Task: estimate the DLPNO-CCSD(T)/CBS//B3LYP-D4 plus ωB97M-V/SMD solvation result for the aqueous cleavage of the Si-C bond of Si(OH)2-CH2 in the ring Si(OH)2CH2(SiH2CH2) (a cluster model of SiC or SiCO) by F⁻ (explicit solvation by 3 further H2O, 1 mol dm⁻³ etchant, by an associative mechanism) (remark: this method missed its lab check).
Answer: Gibbs free energy of the reactant complex relative to the separated reactants at 25 °C 22.0 kJ mol⁻¹, ΔG of TS1 for Si-F bond formation at 25 °C with respect to the separate reactants 53.8 kJ mol⁻¹, G_rel of the intermediate (adduct, 25 °C, separated reactants as reference) 43.0 kJ mol⁻¹, ΔG_TS2 relative to the free reactants (Si-C breaking with H transfer, T = 25 °C) 68.8 kJ mol⁻¹ and Gibbs free energy of the product complex relative to the separated reactants at 25 °C -133.8 kJ mol⁻¹

Task: estimate the LC-ωPBE-D3(BJ)/SMD//B3LYP-D4 result for the H₃PO₄-aided aqueous reaction of water with the SiGe model cluster Ge(SiH₃)₃-SiH₃ that breaks the Ge–Si bond (with 3 extra water molecules treated explicitly, 1 mol L⁻¹ etchant, direct pathway involving no adduct) (remark: this method missed its lab check).
Answer: Gibbs free energy of the reactant complex relative to the separated reactants at 25 °C 34.0 kJ mol⁻¹, transition-state free energy relative to infinitely separated reactants at 25 °C (Ge–O bond forms as Ge–Si bond breaks, with H transfer) 200.5 kJ mol⁻¹ and Gibbs free energy of the product complex relative to the separated reactants at 25 °C 53.9 kJ mol⁻¹

Task: estimate the ωB97M-V/C-PCM//B3LYP-D4 result for the aqueous cleavage of the Si-O bond of SiF3-OAl(OH)3⁻ (a cluster model of a silicate of Al) by HF with H3O⁺ (with 3 extra water molecules treated explicitly, 1 mol L⁻¹ preassembled etchant, via an associative pathway) (remark: this method missed its lab check; includes the metal's uptake of water; the metal may hold too few waters; forms with a further bridge, which can be much lower, were left out).
Answer: Gibbs free energy of the reactant complex relative to the separated reactants at 25 °C -62.6 kJ mol⁻¹, ΔG of TS1 for Si-F bond formation at 25 °C with respect to the separate reactants -46.4 kJ mol⁻¹, relative free energy ΔG of the adduct IM1 at 25 °C (separated reactants taken as zero) -71.6 kJ mol⁻¹, ΔG(separated reactants → TS2) at 25 °C (H transfer) -37.6 kJ mol⁻¹, ΔG of the second intermediate vs. separated reactants (adduct, 25 °C) -49.4 kJ mol⁻¹ and ΔG(TS3, Si–O formation) vs. separated reactants at 25 °C -41.6 kJ mol⁻¹

Task: estimate the PBE0-D3(BJ)/SMD//B3LYP-D4 result for the aqueous cleavage of the Si-N bond of Si(NH2)2(OH)-NHSiH3 (a cluster model of silicon nitride) by F⁻ (no further explicit waters, etchant at 1 mol/L, associative path) (remark: this method missed its lab check; with so few waters the separated reactants lie too high, so the etchant seems too reactive).
Answer: Gibbs free energy of the reactant complex relative to the separated reactants at 25 °C -29.4 kJ mol⁻¹, ΔG of TS1 for Si-F bond formation at 25 °C with respect to the separate reactants 12.0 kJ mol⁻¹, G_rel of the intermediate (adduct, 25 °C, separated reactants as reference) -21.4 kJ mol⁻¹, Gibbs free energy ΔG at 25 °C of the second transition state, in which the Si–N bond breaks and H is transferred, referenced to infinitely separated reactants 42.7 kJ mol⁻¹ and Gibbs free energy of the product complex relative to the separated reactants at 25 °C -35.2 kJ mol⁻¹

Task: estimate the PBE0-D3(BJ)/SMD//B3LYP-D4 result for the cleavage of the Zn–S bond by aqueous OH⁻ in the Zn(OH)(H₂O)₂-SH cluster model of ZnS (with 3 extra water molecules treated explicitly, 1 mol L⁻¹ etchant, via hydrolysis) (remark: this method missed its lab check; includes the metal's uptake of water; the metal may hold too few waters).
Answer: Gibbs free energy of the reactant complex relative to the separated reactants at 25 °C -32.7 kJ mol⁻¹, ΔG‡ relative to separated reactants (Zn-O forming, Zn-S breaking, 25 °C) 27.9 kJ mol⁻¹ and Gibbs free energy of the product complex relative to the separated reactants at 25 °C 12.2 kJ mol⁻¹

Q: What does ωB97M-V/C-PCM//B3LYP-D4 give for the aqueous-phase reaction of H2O with Ge(GeH₃)(OH)₂-GeH₃ (Ge cluster model) that breaks the Ge-Ge bond (in neat water with 2 additional explicit waters, direct route without adduct formation) (remark: this method missed its lab check)?
A: The Gibbs free energy of the reactant complex relative to the separated reactants at 25 °C is 16.8 kJ mol⁻¹, the relative Gibbs free energy of transition state 1 at 25 °C (Ge–O bond making, Ge–Ge bond breaking and H transfer, separated reactants = 0) is 149.4 kJ mol⁻¹, the G_rel of the intermediate after bond scission and attachment of a new group to the center (25 °C, reference: separated reactants) is 141.3 kJ mol⁻¹ and the Gibbs free energy of the product complex relative to the separated reactants at 25 °C is 12.6 kJ mol⁻¹.

Q: What does LC-ωPBE-D3(BJ)/SMD//B3LYP-D4 give for the aqueous oxidation of the Ge-Ge bond of Ge(OH)2-Ge on an edge of a ten-atom cage cut from germanium and capped with H, as on a (100) face (a cluster model of germanium) by H2O2 (3 further explicit waters, etchant at 1 mol/L, one-step oxidation) (remark: this method missed its lab check)?
A: The Gibbs free energy of the reactant complex relative to the separated reactants at 25 °C is 10.7 kJ mol⁻¹, the GTS − G_reactants (separated reactants) for making 2 Ge-O bonds and breaking Ge-Ge and O-O, at 25 °C is 150.1 kJ mol⁻¹ and the Gibbs free energy of the product complex relative to the separated reactants at 25 °C is -353.8 kJ mol⁻¹.

Task: estimate the PBE0-D3(BJ)/SMD//B3LYP-D4 result for the aqueous cleavage of the Ge-O bond of Ge(SiH3)3-OH (a cluster model of SiGe) by HCl (3 further explicit waters, etchant at 1 mol/L, its parts already together, associative path) (remark: this method missed its lab check).
Answer: Gibbs free energy of the reactant complex relative to the separated reactants at 25 °C 6.9 kJ mol⁻¹, ΔG of TS1 for Ge-Cl bond formation at 25 °C with respect to the separate reactants 29.1 kJ mol⁻¹, G_rel of the intermediate (adduct, 25 °C, separated reactants as reference) -10.6 kJ mol⁻¹ and Gibbs free energy of the product complex relative to the separated reactants at 25 °C -15.2 kJ mol⁻¹

Task: estimate the LC-ωPBE-D3(BJ)/SMD//B3LYP-D4 result for the H₃PO₄-aided aqueous reaction of water with the SiGe model cluster Ge(OH)₃-SiH₃ that breaks the Ge–Si bond (with 3 extra water molecules treated explicitly, 1 mol L⁻¹ etchant, direct pathway involving no adduct) (remark: this method missed its lab check).
Answer: Gibbs free energy of the reactant complex relative to the separated reactants at 25 °C 16.7 kJ mol⁻¹, Gibbs energy of activation Δ‡G with respect to the separate reactants (Ge-O forms as Ge-Si breaks, transfer of 3 H, T = 25 °C) 189.8 kJ mol⁻¹ and Gibbs free energy of the product complex relative to the separated reactants at 25 °C -4.0 kJ mol⁻¹

Q: What does ωB97M-V/SMD//B3LYP-D4 give for In–O bond cleavage in InCl₂(H₂O)-OIn(OH)₂(H₂O) (a cluster model of In₂O₃) by HCl in aqueous solution (reactants plus 3 explicit H2O, preformed etchant complex conc. 1 M, incoming group attaches to the metal first) (remark: this method missed its lab check; includes the metal's uptake of water; the metal may hold too few waters; forms with a further bridge, which can be much lower, were left out)?
A: The Gibbs free energy of the reactant complex relative to the separated reactants at 25 °C is -83.6 kJ mol⁻¹, the ΔG of TS1 for In-Cl bond formation at 25 °C with respect to the separate reactants is -76.8 kJ mol⁻¹, the ΔG(INT) relative to isolated reactants (bond unbroken, new metal-bound group other than H₂O, T = 25 °C) is -109.3 kJ mol⁻¹, the Gibbs free energy of TS2 (In–O bond cleavage) relative to the separated reactants at 25 °C is -67.0 kJ mol⁻¹ and the Gibbs free energy of the product complex relative to the separated reactants at 25 °C is -74.6 kJ mol⁻¹.

Task: estimate the ωB97M-V/C-PCM//B3LYP-D4 result for the aqueous cleavage of the Si-O bond of Si(OH)3-OSi(OH)3 (a cluster model of SiO2) by H3PO4 (6 further explicit waters, etchant at 1 mol/L, associative path) (remark: this method missed its lab check).
Answer: Gibbs free energy of the reactant complex relative to the separated reactants at 25 °C 3.4 kJ mol⁻¹, ΔG of TS1 for Si-O bond formation at 25 °C with respect to the separate reactants 63.3 kJ mol⁻¹, G_rel of the intermediate (adduct, 25 °C, separated reactants as reference) 55.2 kJ mol⁻¹, Gibbs free energy ΔG at 25 °C of the second transition state, in which the Si–O bond breaks and H is transferred, referenced to infinitely separated reactants 72.7 kJ mol⁻¹ and Gibbs free energy of the product complex relative to the separated reactants at 25 °C 26.4 kJ mol⁻¹

Q: What does LC-ωPBE-D3(BJ)/SMD//B3LYP-D4 give for HF₂⁻-mediated Si–P bond cleavage in Si(OH)₃–PH₂ in water, a cluster model of phosphorus-doped silicon (explicit solvation by 3 further H2O, 1 mol dm⁻³ etchant, by an associative mechanism) (remark: this method missed its lab check)?
A: The Gibbs free energy of the reactant complex relative to the separated reactants at 25 °C is 14.9 kJ mol⁻¹, the ΔG of TS1 for Si-F bond formation at 25 °C with respect to the separate reactants is 53.3 kJ mol⁻¹, the relative free energy ΔG of the adduct IM1 at 25 °C (separated reactants taken as zero) is 40.4 kJ mol⁻¹, the Gibbs free energy of TS2 (Si–P bond cleavage) relative to the separated reactants at 25 °C is 55.0 kJ mol⁻¹, the Gibbs energy of the 2nd intermediate with respect to the infinitely separated reactants at 25 °C (bond ruptured, new group attached to the centre) is 39.3 kJ mol⁻¹ and the Gibbs free energy of TS3 (H transfer) relative to the separated reactants at 25 °C is 43.3 kJ mol⁻¹.

Task: estimate the PBE0-D3(BJ)/SMD//B3LYP-D4 result for the aqueous cleavage of the Si-H bond of Si(OH)-H on an edge of a ten-atom cage cut from silicon and capped with H, as on a (100) face (a cluster model of silicon) by F⁻ with NH4⁺ (with 3 extra water molecules treated explicitly, 1 mol L⁻¹ preassembled etchant, via an associative pathway) (remark: this method missed its lab check).
Answer: Gibbs free energy of the reactant complex relative to the separated reactants at 25 °C 9.5 kJ mol⁻¹, G_rel of the intermediate (adduct, 25 °C, separated reactants as reference) 37.7 kJ mol⁻¹, ΔG‡ of TS2 (Si–H scission with H transfer, 25 °C) measured from the separated reactants 67.9 kJ mol⁻¹ and Gibbs free energy of the product complex relative to the separated reactants at 25 °C -42.3 kJ mol⁻¹

Q: What does LC-ωPBE-D3(BJ)/SMD//B3LYP-D4 give for Si–Si bond rupture in aqueous medium with OH⁻ as the etching species (silicon represented by the cluster SiH₂(SiH₃)–SiH₃) (explicit solvation by 4 further H2O, 1 mol dm⁻³ etchant, by an associative mechanism) (remark: this method missed its lab check)?
A: The Gibbs free energy of the reactant complex relative to the separated reactants at 25 °C is 27.2 kJ mol⁻¹, the ΔG of TS1 for Si-O bond formation at 25 °C with respect to the separate reactants is 52.0 kJ mol⁻¹, the relative free energy ΔG of the adduct IM1 at 25 °C (separated reactants taken as zero) is 40.9 kJ mol⁻¹, the G_rel of the second TS (Si–Si bond rupture, 25 °C, zero at the isolated reactants) is 69.8 kJ mol⁻¹, the Gibbs energy of the 2nd intermediate with respect to the infinitely separated reactants at 25 °C (bond ruptured, new group attached to the centre) is 54.0 kJ mol⁻¹ and the Gibbs free energy of TS3 (H transfer) relative to the separated reactants at 25 °C is 55.3 kJ mol⁻¹.

Q: What does PBE0-D3(BJ)/SMD//B3LYP-D4 give for the oxidation of the Si–Ge bond in SiH₂(OH)-GeH₃ (a cluster model of SiGe) by aqueous H₂O₂ in the presence of F⁻ (microsolvated by 3 additional waters, 1 M etchant with its components preassociated, oxidation via a stepwise route) (remark: this method missed its lab check)?
A: The Gibbs free energy of the reactant complex relative to the separated reactants at 25 °C is 6.4 kJ mol⁻¹, the ΔG‡(TS1) vs. separated reactants (Si–O formation + H transfer, 25 °C) is 49.2 kJ mol⁻¹, the relative free energy ΔG of the adduct IM1 at 25 °C (separated reactants taken as zero) is 39.5 kJ mol⁻¹, the Gibbs energy ΔG at 25 °C of transition state 2 (2 hydrogen transfers) referenced to infinitely separated reactants is 46.5 kJ mol⁻¹, the ΔG of the second intermediate vs. separated reactants (adduct, 25 °C) is 41.4 kJ mol⁻¹ and the free energy of transition state 3 relative to the isolated reactants, Ge-O bond forming while the Si-Ge and O-O bonds break with H transfer, 25 °C is 52.1 kJ mol⁻¹.

Task: estimate the PBE0-D3(BJ)/SMD//B3LYP-D4 result for Si–O bond cleavage in Si(OH)F₂-OSi(OH)₃ (SiO₂ cluster model) by OH⁻ and N(CH₃)₄⁺ in aqueous solution (with 3 extra water molecules treated explicitly, 1 mol L⁻¹ preassembled etchant, via an associative pathway) (remark: this method missed its lab check).
Answer: Gibbs free energy of the reactant complex relative to the separated reactants at 25 °C -63.4 kJ mol⁻¹, relative free energy ΔG of the adduct IM1 at 25 °C (separated reactants taken as zero) -16.5 kJ mol⁻¹, Gibbs energy ΔG at 25 °C of transition state 2 (2 hydrogen transfers) referenced to infinitely separated reactants -21.2 kJ mol⁻¹, ΔG of the second intermediate vs. separated reactants (adduct, 25 °C) -79.1 kJ mol⁻¹, relative Gibbs energy of TS3 (Si-O scission, 25 °C, separated reactants = 0) -12.2 kJ mol⁻¹ and Gibbs free energy of the product complex relative to the separated reactants at 25 °C -46.1 kJ mol⁻¹